* cubic yttrium(III) oxide, complex of Ge at the Y position and Zr at the Y position (Ge_Y–Zr_Y), charge +1, spin 1/2, on the Y site with 6 O at a mean 2.28 Å and the Y site with 6 O at a mean 2.28 Å, about C1 symmetry: HSE06 (remark: this charge is never the stable one) total spin population on the Ge atoms 0.48 electrons, total spin population on the O atoms 0.49 electrons, total spin population on the Y atoms 0.03 electrons, total spin population on the Zr atoms 0.01 electrons
* Ga3AlP4 (P-43m), Ta on Al's site, an ordered alloy: HSE06 most positive stable charge 2 e, lowest stable net charge 0.00 e